First-principles data

formula, space group, method, theoretical monolayer band gap [eV]
MnCdI4, C2/m, HSE06, 2.96